First-principles data

We ran transition-state theory on HSE06-D3(BJ)//r²SCAN+rVV10 on the etch step (*Ge)SiCl3 + Cl(g) → *Ge• + SiCl4(g) (Cl• breaking the last Si-Ge back bond, from the Si side; once the site has reacted with 2 Cl2; Ge in place of three of the site's Si neighbours) on Si(100)-(2×1):Cl with one Cl on each dimer atom (surface unit cell of 1.18 nm²) (remark: this method missed its lab check on barriers; a lower path may exist; includes the strain of a crowded layer; semilocal DFT tends to lower or remove radicals' barriers; without the halogen atom's spin-orbit coupling) and found that its log10 of the rate of passing over the activation barrier in s⁻¹ per available site, gas reactant at 1 Torr, 25 °C is -1.5, its log10 of the rate of passing over the activation barrier in s⁻¹ per available site, gas reactant at 1 Torr, 250 °C is 1.2 and its log10 of the rate of passing over the activation barrier in s⁻¹ per available site, gas reactant at 1 Torr, 600 °C is 2.7.
We ran transition-state theory on rev-vdW-DF2//r²SCAN+rVV10 on the etch step (*Ge)(*GeH)(*Si)SiF + HF(g) → (*Ge)(*Si)SiF2 + *GeH2 (HF breaking the Si-Ge dimer bond) on Si0.5Ge0.5(100)-(2×1), with one H on each dimer atom (at a site where one Si atom starts bonded to F at 1.61, Si at 2.36, Ge at 2.39, Ge at 2.45 Å, 1.22 nm² cell) (remark: r2SCAN+rVV10 missed its lab check on barriers; one random arrangement of the alloy) and found that its log10 of the rate of passing over the activation barrier in s⁻¹ per available site, gas reactant at 1 Torr, 25 °C is -12.6, its log10 of the rate of passing over the activation barrier in s⁻¹ per available site, gas reactant at 1 Torr, 250 °C is -5.8, its log10 of the rate of passing over the activation barrier in s⁻¹ per available site, gas reactant at 1 Torr, 600 °C is -2.1, its log10(k/s⁻¹) from the adsorbed state at 25 °C is -8.1, its log10(k/s⁻¹) from the adsorbed state at 250 °C is 0.7 and its log10(k/s⁻¹) from the adsorbed state at 600 °C is 5.4.
We ran transition-state theory on RPBE//r²SCAN+rVV10 on the etch step (*O)2SiF(OH) + HCl(g) → (*O)2SiClF + H2O(g) (HCl replacing OH) on α-quartz SiO2(0001) with 9.7 geminal silanols per nm² (1.44 nm² cell) (remark: r2SCAN+rVV10 missed its lab check on barriers) and found that its log₁₀[r(1 Torr, 25 °C)/s⁻¹] for reaction from the gas phase (r per free site) is -24.9, its log₁₀[r(1 Torr, 250 °C)/s⁻¹] for reaction from the gas phase (r per free site) is -13.4 and its log₁₀[r(1 Torr, 600 °C)/s⁻¹] for reaction from the gas phase (r per free site) is -7.3.
We ran transition-state theory on ωB97M-V//r²SCAN+rVV10 with a CCSD(T) cluster correction on the reaction N-SiH(NMe2)2* + NH3 → N-SiH(NH2)(NMe2)* + HNMe2 (co-reactant's ligand exchange; following N-H* + SiH(NMe2)3 → N-SiH(NMe2)2* + HNMe2; the grafted Si is bonded to one NH of the surface) on β-Si3N4(0001) with mixed NH2 (6.0 per nm²) and NH (6.0 per nm²) termination (surface cell area 1.50 nm²) (remark: r2SCAN+rVV10 missed its lab check on barriers) and found that its log10 of the gas-surface reaction rate in s⁻¹ per free site at a reactant gas pressure of 1 Torr and 100 °C is -18.1, its log10 of the gas-surface reaction rate in s⁻¹ per free site at a reactant gas pressure of 1 Torr and 200 °C is -14.0, its log10 of the gas-surface reaction rate in s⁻¹ per free site at a reactant gas pressure of 1 Torr and 300 °C is -11.3, its log10 of the gas-surface reaction rate in s⁻¹ per free site at a reactant gas pressure of 1 Torr and 400 °C is -9.4, its log10(k/s⁻¹) from the adsorbed state at 100 °C is -12.5 and its log10(k/s⁻¹) from the adsorbed state at 200 °C is -7.5.